alpha-SrCN2, Ba substituting for Sr (Ba_Sr), 1 in 8 by PET-MAD-S 1.6 (machine-learned potential) -> substitution energy 0.19 eV
Cs2CuAuCl6 (cesium copper gold chloride) (I4/mmm), (100) facet, 10.7 Å film by HSE06 hybrid DFT -> computed band gap 1.67 eV
intermetallic Ni3Ag7Cu2Sn4 (Pm) by WC -> density of states within about 0.4 eV of the Fermi level 0.441 states/eV per atom
Sr3TaNbO8 (strontium tantalum niobium oxide) (R3m) by mBEEF -> formation energy -3.24 eV/atom
Al2InNP2 (Imm2), (100) facet, 3.8 Å film by HSE12s -> computed band gap 3.25 eV
Au6AgSn8 (R-3), (10-11) surface, 13.1 Å film by PET-OMat-S (machine-learned potential) -> surface energy 0.41 J/m2
Nb5Si3 (niobium silicide) (Fmmm), Bi substituting for Si (Bi_Si) (site 3 of 3), 1 in 12 by r²SCAN+SOC (remark: doubtful: it includes the strain energy of another functional's geometry) -> substitution energy 4.50 eV
intermetallic Hf2PdNi3Al2 (P-4m2), neutral antisite Pd on the Ni sublattice (Pd_Ni) (site 1 of 3), 32-atom cell by r²SCAN+rVV10 -> density of states within about 0.4 eV of the Fermi level 0.593 states/eV per atom